Computed values

Crystal	System	Theory	Remark	Result
Sn on In's site with added H near the interface of amorphous Al2O3 on amorphous In3GaZn2O8	0.0 Å into the amorphous Al2O3 from interface 1	TASK	one site in one model; a metastable level in HSE06; the glass itself may hold the carrier; the same calculation in HSE06 missed its lab check	(+1/0) charge transition level above the VBM of amorphous In₃GaZn₂O₈ 1.62 eV
O-vacancy defect near the interface of an amorphous HfO₂ film on amorphous In₃GaZn₂O₈	layer: amorphous In₃GaZn₂O₈, distance from interface 1: 5.0 Å, bonded atoms: 3 Ga + 1 Zn	r2SCAN	one site in one model; one charge is only metastable; the glass itself may hold the carrier; the defect moves or rebonds away from this site; a lower structure may be missing; the same calculation in HSE06 missed its lab check	(+2/0) charge transition level above the VBM of amorphous In₃GaZn₂O₈ 2.14 eV